Simulation summary

Au4ZnCdSi2Se8 in Pm was studied in r2SCAN, where its ΔE_mix vs. Pmn21 Au2CdSiSe4 and Pmn21 Au2ZnSiSe4 equals 1.358 meV/atom.